formula & space group & system & theory & result \\
\hline
Li2Lu & No. 227 & - & SevenNet-l3i5 (machine-learned potential) & frequency of the lowest Γ-point optical mode (negative values denote imaginary frequencies) 80.17 cm⁻¹ \\
TaNb4CN4 & No. 38 & +2.25% shear deformation between [010] and [100] & DFT (PBE) & N(E) within ~0.2 eV of E_F 0.334 states/eV per atom; E(ε) − E(0) 3.252 meV/atom; shear stress 4.196 GPa \\